Computed values

## amorphous phase of In-Ga-Zn-O with 2:1:1 cation stoichiometry, O atom (bonded to 2 In, 1 Ga and 1 Zn; 3.36 Å from the defect) at interstitial H (charge -1; as H on metal; nearest metals In at 1.8 Å, In at 2.3 Å, Zn at 2.4 Å, Zn at 3.0 Å and Zn at 3.1 Å)
LAK on r2SCAN geometries results
remark: such values missed their lab check; a learned potential made the glass; usually not the lowest form at this charge; the sign means little, as η is near 1
nuclear quadrupole coupling constant C_Q of ¹⁷O: 1.34 MHz

## HfO2 [Pca21], Ti on Hf's site, net spin 1 μB at charge -1 and 2 μB at charge -2
r2SCAN + one-dimensional multiphonon theory with HSE06 coupling results
remark: such values missed their lab check badly, and real capture can be far faster
direct nonradiative multiphonon electron capture cross section at T = 300 K, initial charge state -1: 3.8e-17 cm²

## SiH3(NMe2) adsorbed on bare α-quartz SiO2(0001), closed by siloxane bridges, molecularly adsorbed at 0.70 per nm²
RPBE-D3//r2SCAN+rVV10 results
remark: not checked against measurements
adsorption energy (negative if bound): -0.42 eV

## amorphous In-Ga-Zn oxide (In:Ga:Zn = 2:1:3), Ga atom (bonded to 4 O at 1.84 to 1.89 Å) (the higher in coupling of 2 such), defect-free, quenched sample 2
LAK on r2SCAN geometries results
remark: such values missed their lab check; a learned potential made the glass
nuclear quadrupole coupling constant C_Q of ⁷¹Ga: 15.7 MHz

## H-terminated Si(110) (one H per surface Si atom), etch step (*Si)(*SiH)2SiH + H(g) → (*SiH)2SiH2 + *Si• (H• breaking the Si-Si back bond), lateral cell size: 1.25 nm²
r2SCAN+rVV10 results
length of the newly formed Si–H bond in the product: 1.49 Å

## P at the Σ7 symmetric tilt grain boundary with [0001] tilt axis and (213̄0) boundary plane in hcp Ru, 1 solute atom per 0.61 nm²
DFT-r2SCAN results
remark: not checked against measurements; the host has moments that may be an artifact
free surface segregation energy E_seg (bulk Ru substitutional reference, as-cleaved solute site, exothermic negative): -3.21 eV

## the gas-phase dissociation FeCpCl(CO)2 → FeCl(CO)2 + Cp
PBE0-D3(BJ)//ωB97X-D3(BJ) results
remark: not checked against measurements; a ground state's spin is unsure
bond cleavage energy at 0 K: 2.47 eV

## Cl loss from SiCl₂* to give SiCl* and Cl* on the Si-terminated (210) facet of TiSi (axis convention b < c < a)
RPBE//rev-vdW-DF2 results
ETS − EIS, with the adsorbed reactant as initial state: 0.17 eV
apparent activation energy relative to the gas-phase reactant: -1.30 eV